First-principles data

1. Ga4Sb3P (P-43m, no. 215): DFT-PBEsol shear modulus (Hill average) 34.00 GPa, Young's modulus (Hill average) 85.09 GPa, elastic constant C11 89.72 GPa, elastic constant C12 40.74 GPa, elastic constant C44 42.35 GPa, Poisson's ratio (Hill average) 0.252
2. Ga2AlP2As (P3m1, no. 156): MACE-MPA-0 (machine-learned potential) shear modulus (Hill average) 40.21 GPa, Young's modulus (Hill average) 103.7 GPa, elastic constant C11 143.4 GPa, elastic constant C12 57.44 GPa, elastic constant C13 45.66 GPa, elastic constant C33 154.5 GPa
3. In2Ga2AlSb5 (C2221, no. 20): PET-OMAD-S (machine-learned potential) shear modulus (Hill average) 23.18 GPa, Young's modulus (Hill average) 59.16 GPa, highest zone-centre vibration of the computed cell 300.9 cm⁻¹, energy relative to the C2 order 0.340 meV/atom, Poisson's ratio (Hill average) 0.276, Vickers hardness (empirical estimate) 3.500 GPa
4. TaNbC2 (P3m1, no. 156): MACE-MPA-0 (machine-learned potential) shear modulus (Hill average) 80.04 GPa, Young's modulus (Hill average) 220.7 GPa, highest zone-centre vibration of the computed cell 520.8 cm⁻¹, energy relative to the P-6m2 order with 33% unlike pairs -1.404 meV/atom
5. KLaZr2O6 (Pmm2): SevenNet-0 (machine-learned potential) shear modulus (Hill average) 58.22 GPa, Young's modulus (Hill average) 151.5 GPa
6. In2SeS (P-1, no. 2): MACE-MPA-0+D3(BJ) (machine-learned potential) shear modulus (Hill average) 18.42 GPa, Young's modulus (Hill average) 48.31 GPa, highest zone-centre vibration of the computed cell 280.4 cm⁻¹, energy relative to the P21/m order -2.158 meV/atom, Poisson's ratio (Hill average) 0.312
7. ZrFeH2 (Cmmm, no. 65): MACE-MPA-0 (machine-learned potential) shear modulus (Hill average) 51.80 GPa, Young's modulus (Hill average) 140.9 GPa, Poisson's ratio (Hill average) 0.360, longitudinal speed of sound in a polycrystal 5.875 km/s, transverse speed of sound in a polycrystal 2.750 km/s, elastic Debye temperature 442.5 K
8. SnGeSTe (R3m, no. 160): DFT-PBEsol shear modulus (Hill average) 27.19 GPa, Young's modulus (Hill average) 67.31 GPa, elastic constant C11 93.19 GPa, elastic constant C12 25.10 GPa, elastic constant C13 27.80 GPa
9. Ga2Al3N4As (R3m, no. 160): PET-OMAD-S (machine-learned potential) shear modulus (Hill average) 59.53 GPa, Young's modulus (Hill average) 156.7 GPa, elastic constant C11 217.7 GPa, elastic constant C12 79.45 GPa, elastic constant C13 107.8 GPa, elastic constant C33 272.8 GPa
10. Sn2PbSeTe2 (P3m1, no. 156): DFT-PBEsol shear modulus (Hill average) 30.39 GPa, Young's modulus (Hill average) 75.60 GPa, elastic constant C11 88.22 GPa, elastic constant C12 22.25 GPa, elastic constant C13 37.65 GPa, elastic constant C33 71.01 GPa
11. AuAg2Bi (P-6m2, no. 187): MACE-MPA-0 (machine-learned potential) shear modulus (Hill average) 9.47 GPa, Young's modulus (Hill average) 27.06 GPa, elastic constant C11 68.44 GPa, elastic constant C12 55.69 GPa, elastic constant C13 60.86 GPa, elastic constant C33 103.0 GPa
12. Pb2SiGe3 (P3m1, no. 156): PET-OMat-S (machine-learned potential) shear modulus (Hill average) 22.34 GPa, Young's modulus (Hill average) 57.34 GPa, elastic constant C11 77.99 GPa, elastic constant C12 29.82 GPa, elastic constant C13 23.95 GPa, elastic constant C33 86.00 GPa
13. InGaSb2 (P3m1, no. 156): PBE+D3(BJ) (remark: doubtful) shear modulus (Hill average) 21.70 GPa, Young's modulus (Hill average) 55.92 GPa, elastic constant C11 73.30 GPa, elastic constant C12 32.88 GPa, elastic constant C13 22.65 GPa, elastic constant C33 93.67 GPa
14. Sc3LaB (Pm-3m, no. 221): MACE-MPA-0 (machine-learned potential) shear modulus (Hill average) 35.65 GPa, Young's modulus (Hill average) 87.71 GPa, elastic constant C11 105.3 GPa, elastic constant C12 28.59 GPa, elastic constant C44 33.97 GPa
15. Li2BaSrH6 (P4/mmm, no. 123): PET-MAD-S 1.6 (machine-learned potential) shear modulus (Hill average) 44.43 GPa, Young's modulus (Hill average) 95.34 GPa, elastic constant C11 87.53 GPa, elastic constant C12 13.17 GPa, elastic constant C13 11.13 GPa, elastic constant C33 88.90 GPa
16. Al3P2As (Cc, no. 9): MACE-MPA-0+D3(BJ) (machine-learned potential) shear modulus (Hill average) 41.50 GPa, Young's modulus (Hill average) 109.3 GPa